Computed values

- originally adsorbate-free (001) facet of anatase TiO₂ after an uptake of 7.0 HCl per nm², 1.28 nm² supercell: r²SCAN+rVV10 (remark: a rebuilt layer, which a real surface needn't reach; from a provisional projection; the starting surface has a lower form) mean Cl-H ICOHP (added Cl bonded to 1 H) -7.46 eV, mean Cl-H bond order ICOBI (added Cl bonded to 1 H) 0.83